Computed values

ZrCuSiAs-type ZnLaAsO, C_As center; r²SCAN with HSE06 band edges (remark: further charges may be stable); unpaired electrons (charge 0) 1; unpaired electrons (charge -1) 0.00
marcasite-type FeP2 (space group Pnnm), C on P's site; r²SCAN with HSE06 band edges (remark: further charges may be stable); emission width at 300 K (hole capture at charge -1) 0.26 eV
GeAsSe (space group Pnna), neutral Se vacancy, Se-rich; r²SCAN+rVV10; unrelaxed formation energy 2.37 eV; change of net moment 0.0 μB
lithium hexafluoroantimonate (LiSbF6) (space group R-3), Li_i center, growth conditions giving the lowest defect formation energy; r²SCAN with HSE06 band edges (remark: further charges may be stable); formation energy with Fermi level in mid gap -0.86 eV
HgCd3Te4 (space group P-4m2), interstitial H; HSE06; transition level above valence band (+1/0) 1.11 eV; transition level below conduction band (+1/0) 0.00 eV
GeSb4Se7 (space group P-3m1), (0001) surface plane, top layer Se, then Sb, Se and Sb, from the bulk band edges; HSE06; ionization energy 5.16 eV
ordered Mg0.2Cd0.8Te (space group I-4m2), Cd_Te center, 2c lattice site at (0, 0.5, 0.25) in reduced coordinates; r²SCAN+rVV10 with HSE06 band edges (remark: further charges may be stable); zero phonon line (electron capture at charge +1) 0.94 eV; relaxation energy (electron capture at charge +1) 0.75 eV; mean phonon energy (electron capture at charge +1) 7 meV; lower bound on the Huang Rhys factor (electron capture at charge +1) 102.1; classical barrier to nonradiative capture (electron capture at charge +1) 0.01 eV
zinc selenide (ZnSe), As_Se center, growth conditions giving the lowest defect formation energy; r²SCAN with HSE06 band edges (remark: further charges may be stable); formation energy with Fermi level at valence band top (charge +1) 1.36 eV; formation energy with Fermi level at valence band top (charge 0) 0.98 eV; formation energy with Fermi level at valence band top (charge -1) 1.73 eV
magnesium pyrosulfate (MgS2O7) (space group P-1), V_Mg center, on the 1a site, fractional coordinates 0, 0, 0; r²SCAN with HSE06 band edges (remark: further charges may be stable); emission width at 300 K (electron capture at charge -1) 0.99 eV
Au2GdSi2 (space group I4/mmm), (001) surface plane, top layer 2 Au, then Si and, on the other side, top layer Si, then Gd; r2SCAN; mean surface energy 1.35 J/m²; mean tensile surface stress averaged over directions 1.4 N/m
BiCuOTe (space group P4/nmm), (101) surface, ending in Te over CuO; r2SCAN; work function 4.39 eV
Sr2NiP2O8 (space group P2_1/c), (100) surface plane, top layer half a layer of Sr2O2, then PO, from the bulk band edges; HSE06; electron affinity 0.59 eV
BiAuCa (space group F-43m), dilute solid solution of cobalt; r²SCAN+rVV10 (remark: it replaces Au; with a chemical potential of -0.51 eV for the replaced atom); heat of solution from its element 1.19 eV
Mo5B2P (space group I4/mcm), (101) surface plane, top layer Mo, then P and, on the other side, top layer B, then Mo; r2SCAN; mean surface energy 2.87 J/m²; mean tensile surface stress averaged over directions 2.7 N/m
CdI2-type nickel dioxide, F_O center, host decomposition products as atomic reservoirs; r²SCAN+rVV10 with HSE06 band edges (remark: further charges may be stable); formation energy with Fermi level at valence band top (charge +1) -0.34 eV; formation energy with Fermi level at valence band top (charge 0) 1.14 eV
Mg0.489Zn0.511Se (space group F-43m), chemically disordered alloy; r²SCAN+rVV10; mixing energy 13.9 meV/atom; interaction parameter 0.111 eV per shared site; density 4.27 g/cm³; volume above Vegard's law 0.0 %
SnSr3As4 (space group Pnma), Te_As center, 4c lattice site at (0.02, 0.25, 0.39) in reduced coordinates; r²SCAN+rVV10 with HSE06 band edges (remark: further charges may be stable); transition level above valence band (+1/0) 0.99 eV; transition level below conduction band (+1/0) 0.15 eV
SrAg2Al3 (space group P6/mmm), (10-11) surface, ending in half a plane of Al over Ag; r2SCAN; work function 4.03 eV
CrTeBr (space group P3m1); r²SCAN+rVV10; formation energy -0.74 eV/atom
SnAg2Se2S (space group Cmc2_1), V_S center; r²SCAN+rVV10 with HSE06 band edges; unpaired electrons (charge 0) 0.00; unpaired electrons (charge -1) 1
Ba2H3Br (space group P-3m1), (10-11) surface, ending in half a plane of H over H and Ba, from the bulk band edges; HSE06; ionization energy 4.38 eV
Ti4SrO8 (space group P-1), (100) surface plane, top layer 2 O, then 2 Ti, from the bulk band edges; r²SCAN+U; electron affinity 4.40 eV
SrGa3.6Al0.4O7 (space group C2/c), chemically disordered alloy; HSE06; calculated band gap with spin-orbit coupling 4.47 eV; calculated gap bowing 0.12 eV
hafnium triselenide (HfSe3) (space group P2_1/m), V_Se[0] center, 2e site (0.05, 0.25, 0.83), under Se-rich conditions; r²SCAN+rVV10; unrelaxed formation energy 1.25 eV; change of net moment 0.0 μB
β-Ga2O3 (space group C2/m), Ge on Ga's site next to Ti on Ga's site; r2SCAN; binding energy (positive if they attract) (Ge_Ga(+1) + Ti_Ga(+1) → Ge_Ga–Ti_Ga(+2)) -0.30 eV; binding energy (positive if they attract) (Ge_Ga(+1) + Ti_Ga(0) → Ge_Ga–Ti_Ga(+1)) 0.03 eV
β-silicon nitride, C_N-Si_N pair; HSE06 (remark: the host may rearrange around C_N–Si_N(+2)); metastable transition level above valence band (+3/+2) 0.03 eV; metastable transition level below conduction band (+3/+2) 5.74 eV; metastable transition level above valence band (+2/+1) 0.89 eV; metastable transition level below conduction band (+2/+1) 4.88 eV
Ni3Sn-type InTi3, (0001) surface plane, top layer InTi3, then InTi3; r2SCAN; surface energy 1.86 J/m2
alpha-NaFeO2-type HfSrN2, (10-11) surface plane, top layer half a layer of Sr, then N, from the bulk band edges; r2SCAN (remark: The ionisation energy lies outside the usual range, so it may be wrong); ionization energy 1.76 eV
ordered In0.75Ga0.25P (space group P-43m), (100) surface plane, top layer half a layer of In, then 2 P; r2SCAN; tensile surface stress averaged over directions 0.2 N/m
ordered Mg0.5Cd0.5Te (space group Pmn2_1), (010) surface plane, top layer CdTe, then CdTe and, on the other side, top layer MgTe, then MgTe; r²SCAN+rVV10; mean surface energy 0.38 J/m²; filled surface states above valence top 0.12 eV; mean tensile surface stress averaged over directions 0.2 N/m
Ga2FeZr6 (space group P-62m), (0001) surface plane, top layer half a layer of Zr3Fe, then Zr3Ga2; r2SCAN; surface energy 1.85 J/m2
Ga4Sr3O9 (space group P-1), (010) surface plane, top layer O, then Ga, from the bulk band edges; r2SCAN; electron affinity 2.99 eV